- single interstitial Na atom in a-MoN, geometry-optimized from the largest cavities, site average: DFT-r2SCAN (remark: a learned potential made the glass) Bader charge of Na (at rest) 0.83 e, Bader volume of Na (at rest) 6.8 Å³, magnetic moment of Na (at rest) 0 μB, distance from Na to its nearest atom (at rest) 2.21 Å